Simulation summary

r2SCAN meta-GGA predicts that Ba2PtAu [No. 11] (remark: metallic, and in good metals electrons carry most of the heat) has a Pugh's ratio B/G of 2.51, a vl of 2.66 km/s, a vt of 1.35 km/s, an average speed of sound of 1.52 km/s, a Debye temp. of 143 K and a κ_min of 0.30 W/mK.
r2SCAN meta-GGA gives K2Cu3Zn(PO4)3F [No. 11] a Pugh's ratio B/G of 1.71, a vl of 4.66 km/s, a vt of 2.67 km/s, an average speed of sound of 2.97 km/s, a Debye temp. of 379 K and a κ_min of 1.0 W/mK.
r²SCAN+rVV10 predicts that Rb2CuCl3 [Pnma] has a Pugh's ratio B/G of 2.07, a vl of 3.38 km/s, a vt of 1.83 km/s, an average speed of sound of 2.04 km/s, a Debye temp. of 201 K and a κ_min of 0.43 W/mK.
r2SCAN meta-GGA predicts that ErFe6Ga6 [No. 71] (remark: metallic, and in good metals electrons carry most of the heat) has a Pugh's ratio B/G of 1.78, a vl of 5.21 km/s, a vt of 2.95 km/s, an average speed of sound of 3.28 km/s, a Debye temp. of 404 K and a κ_min of 1.1 W/mK.
r2SCAN meta-GGA gives La2Ta2O5Se2 [No. 139] (remark: metallic, and in good metals electrons carry most of the heat) a Pugh's ratio B/G of 1.91, a vl of 4.86 km/s, a vt of 2.70 km/s, an average speed of sound of 3.00 km/s, a Debye temp. of 342 K and a κ_min of 0.84 W/mK.
r²SCAN+rVV10 gives C8H6N3NaO2 [No. 15] a Pugh's ratio B/G of 2.33, a vl of 4.06 km/s, a vt of 2.12 km/s, an average speed of sound of 2.37 km/s, a Debye temp. of 329 K and a κ_min of 1.0 W/mK.
r²SCAN+rVV10 predicts that SCl2 [No. 19] has a Pugh's ratio B/G of 1.70, a vl of 3.01 km/s, a vt of 1.73 km/s, an average speed of sound of 1.92 km/s, a Debye temp. of 195 K and a κ_min of 0.42 W/mK.
r²SCAN+U+rVV10 predicts that MoBr3 [No. 193] has a Pugh's ratio B/G of 2.30, a vl of 2.19 km/s, a vt of 1.15 km/s, an average speed of sound of 1.29 km/s, a Debye temp. of 123 K and a κ_min of 0.26 W/mK.
r2SCAN meta-GGA predicts that MgHfPd6 [No. 123] (remark: metallic, and in good metals electrons carry most of the heat) has a Pugh's ratio B/G of 2.70, a vl of 4.63 km/s, a vt of 2.31 km/s, an average speed of sound of 2.59 km/s, a Debye temp. of 309 K and a κ_min of 0.83 W/mK.
r2SCAN meta-GGA gives rruffite (Ca2Cu(AsO4)2·2H2O) a Pugh's ratio B/G of 1.91, a vl of 5.85 km/s, a vt of 3.25 km/s, an average speed of sound of 3.62 km/s, a Debye temp. of 490 K and a κ_min of 1.4 W/mK.
r2SCAN meta-GGA gives Cs2AgH3 [No. 15] a Pugh's ratio B/G of 2.23, a vl of 2.10 km/s, a vt of 1.11 km/s, an average speed of sound of 1.24 km/s, a Debye temp. of 125 K and a κ_min of 0.27 W/mK.
r2SCAN meta-GGA predicts that LaO(O2) [No. 63] has a Pugh's ratio B/G of 2.58, a vl of 5.07 km/s, a vt of 2.56 km/s, an average speed of sound of 2.87 km/s, a Debye temp. of 360 K and a κ_min of 1.0 W/mK.
r²SCAN+rVV10 predicts that MgGa2TeSe3 [No. 1] has a Pugh's ratio B/G of 1.89, a vl of 3.72 km/s, a vt of 2.07 km/s, an average speed of sound of 2.30 km/s, a Debye temp. of 229 K and a κ_min of 0.49 W/mK.
r²SCAN+U gives BaCuCo2F8 [No. 2] a Pugh's ratio B/G of 2.12, a vl of 3.93 km/s, a vt of 2.11 km/s, an average speed of sound of 2.36 km/s, a Debye temp. of 288 K and a κ_min of 0.76 W/mK.
r2SCAN meta-GGA predicts that Ti4Ta2Mo [No. 2] (remark: metallic, and in good metals electrons carry most of the heat) has a Pugh's ratio B/G of 4.38, a vl of 4.63 km/s, a vt of 1.94 km/s, an average speed of sound of 2.19 km/s, a Debye temp. of 253 K and a κ_min of 0.71 W/mK.
r2SCAN meta-GGA predicts that HoAu3 [No. 59] (remark: metallic, and in good metals electrons carry most of the heat) has a Pugh's ratio B/G of 3.74, a vl of 3.15 km/s, a vt of 1.40 km/s, an average speed of sound of 1.58 km/s, a Debye temp. of 175 K and a κ_min of 0.46 W/mK.